DFT results

Calculations on TaNiPt [No. 11] with r²SCAN yield an average volume per atom of 14.7 A^3/atom.